{"compound": "monoclinic Rb2SrZn2S4", "space_group": "C2/m", "method": "MACE-MPA-0 (machine-learned potential)", "average volume per atom [A^3/atom]": 27.5}
{"compound": "(11-20) rhombohedral ordered ScAs0.5Sb0.5 surface", "space_group": "R-3m", "system": "3.9 Å thick film", "method": "DFT (r2SCAN)", "electron affinity χ [eV]": 3.99}
{"compound": "NiCr2TiO6", "space_group": "R3", "method": "r²SCAN+rVV10", "largest local magnetic moment (spin contribution) [μB]": 2.581}
{"compound": "BaSrGeO4", "space_group": "P21/m", "system": "neutral O vacancy (site 3 of 3), 28-atom cell, from the pure elements", "method": "TM", "remark": "doubtful: it includes the strain energy of another functional's geometry", "defect formation enthalpy ΔHf [eV]": 4.17}